With r2SCAN meta-GGA, we obtain for nickel in an interstitial position in zinc blende AlP (space group F4̄3m) (charge state q = 0) a d_Ni–P (4 nearest P) of 2.38 Å and a d_Ni–Al (6 nearest Al) of 2.74 Å.